First-principles data

r2SCANh gives Mg4K3Se4Br3 [Pmc2_1] a formation energy of -1.7 eV atom⁻¹.

r2SCAN predicts that CeCrO2N [Pnma] has a formation energy of -2.4 eV atom⁻¹.

PBE gives Al15Ta2Ti3 [I4/mmm] a formation energy of -0.4 eV atom⁻¹.

r2SCAN+U predicts that NiMnAl2O6 [R3] has a formation energy of -2.5 eV atom⁻¹.

PBE gives Y4B3C13 [Pm] a formation energy of -0.2 eV atom⁻¹.

r2SCAN gives Cu2ZrMg3 [P4/nmm] a formation energy of -0.1 eV atom⁻¹.

r2SCAN predicts that TaTeI [R3m] has a formation energy of -0.4 eV atom⁻¹.

r2SCAN gives Mg(IO3)2 [P21] a formation energy of -1.0 eV atom⁻¹.

r2SCAN predicts that Re2Cr2Sr3O12 [R3m] has a formation energy of -2.5 eV atom⁻¹.

PBE gives NbTmBa2O6 [Fm-3m] a formation energy of -3.1 eV atom⁻¹.

PBE gives Th3PN3 [P6_3mc] a formation energy of -1.6 eV atom⁻¹.

r2SCAN+rVV10 predicts that Mn4Sb2Se [P4_2/nmc] has a formation energy of -0.3 eV atom⁻¹.

r2SCAN gives Cd3CuRbS4 [R3m] a formation energy of -0.8 eV atom⁻¹.

r2SCAN+rVV10 predicts that LaLi3I6 [Amm2] has a formation energy of -1.5 eV atom⁻¹.

r2SCAN+rVV10 gives Na2MoCl4 [P4/mmm] a formation energy of -1.6 eV atom⁻¹.

r2SCAN+rVV10 predicts that Ni3TlRbS4 [R3m] has a formation energy of -0.7 eV atom⁻¹.

r2SCAN predicts that LiTiON [Imma] has a formation energy of -2.2 eV atom⁻¹.

r2SCAN predicts that Ta2PbRb2O7 [I4/mmm] has a formation energy of -2.6 eV atom⁻¹.

PBE predicts that AlIrTh [Pnma] has a formation energy of -0.9 eV atom⁻¹.

r2SCAN gives Bi4Mg3Pr [P-3m1] a formation energy of -0.5 eV atom⁻¹.

r2SCAN predicts that K2Pt2In [C2/m] has a formation energy of -0.3 eV atom⁻¹.

r2SCAN+U predicts that Ni2MgO5 [P-1] has a formation energy of -1.2 eV atom⁻¹.

PBE gives CoZr3 [Cmcm] a formation energy of -0.2 eV atom⁻¹.

r2SCAN gives TcTiO4 [I4_1md] a formation energy of -2.5 eV atom⁻¹.

r2SCAN predicts that LaAgSb2 [P4/nmm] has a formation energy of -0.9 eV atom⁻¹.

As measured, AgO (P21/c) has a formation enthalpy of -0.06004 eV/atom (298 K). PBE gives AgO [P21/c] a formation energy of -0.1 eV atom⁻¹.

PBE gives IrTa3B4 [Pmmm] (spin polarisation off) a formation energy of -0.7 eV atom⁻¹.

r2SCAN predicts that Mo3S4 [P-1] has a formation energy of -0.8 eV atom⁻¹.

r2SCAN+rVV10 gives RbSc2NTe2 [P4/mmm] a formation energy of -1.6 eV atom⁻¹.

r2SCAN predicts that full-Heusler Rh2MnHf has a formation energy of -0.8 eV atom⁻¹.

r2SCAN+rVV10 predicts that Mg2SiS4 [I-42m] has a formation energy of -1.3 eV atom⁻¹.

PBE gives B2 OsTi [Pm-3m] a formation energy of -0.7 eV atom⁻¹.